Calculated properties

Crystal; Case; Functional; Remark; ΔE_ads before reaction (negative if bound) [eV]; Overall reaction energy, from the separated reactants to the product [eV]; E_rxn at the most stable site found (product vs. separated reactants) [eV]
uncovered TiN(100) surface; reaction SiHCl3 → SiHCl2* + Cl* (dissociative adsorption), 1.16 nm² cell; r²SCAN+rVV10; not checked against measurements; -1.97; -1.83; -2.50